DFT results

According to rev-vdW-DF2, the SiH3Cl adsorbate on the CoSi(100) slab with mixed Co–Si termination and a pre-existing adlayer of 3.4 CO units per nm² (1.17 nm² cell) (remark: it may split as it lands) has a minimum adsorbate–surface Si–Co distance of 2.24 Å, a minimum adsorbate–surface H–Co distance of 1.53 Å, a minimum adsorbate–surface Cl–Co distance of 2.34 Å, a d_max(Si-H) within the adsorbate of 1.87 Å and a Si–Cl bond distance in the adsorbate of 2.29 Å.